crystal & theory & result \\
\hline
Si(111) surface with 2/3 ML of H and 1/3 ML of I at a strain of −1.9% & VASP (PBE) & reaction energy for surface grafting -0.248 eV per site; ionization potential 4.80 eV; electron affinity (EA) 4.43 eV \\
⅓ CN + ⅓ F + ⅓ H on the C face of 3C-SiC(111) at −0.5% strain & VASP (PBE) & reaction energy for surface grafting 0.685 eV per site \\
Ge(111) surface with 2/3 ML of H and 1/3 ML of F at a strain of +1% & VASP (PBE) & reaction energy for surface grafting -0.125 eV per site; ionization potential 5.28 eV; electron affinity (EA) 5.28 eV \\
CH$_3$/I-functionalized Si(111) (CH$_3$:I = 2:1, ε = +1.5%) & DFT-PBEsol & reaction energy for surface grafting -0.0346 eV per site \\
Si(111) terminated with 2/3 I and 1/3 OH under +1% strain & DFT-PBEsol & reaction energy for surface grafting -0.603 eV per site \\
zinc-blende SiC(111) with CN bound to its Si face (strain −3%) & VASP (PBE) & reaction energy for surface grafting 0.551 eV per site; ionization potential 10.3 eV; electron affinity (EA) 9.19 eV \\